r2SCAN+rVV10 run on hydroxylated monoclinic HfO2(-111), with 2.3 terminal OH, 2.3 bridging OH and 2.3 H2O per nm², C atom (in C2H6In; bonded to 3 H and In; one of 2 alike) of the adsorbed product of the step O-H* + InMe3 → O-InMe2* + CH4, coverage 0.76 per nm² (remark: the product may have lower forms) finished: internuclear distance of the carbon-hydrogen bond = 1.09 angstrom, internuclear distance of the carbon-indium bond = 2.15 angstrom, vertical position with respect to the top non-H surface atom prior to adsorption = 2.5 angstrom